DFT results

CoMnO₄ (space group P2/m) | r2SCAN+U+rVV10 | E_above_hull: 146 meV atom⁻¹ | calculated density: 4.82 g/cm^3
MnRh4Sn2 (space group R-3m) | DFT (r2SCAN) | Fermi-level density of states g(EF) in the presence of SOC: 0.36 per eV per atom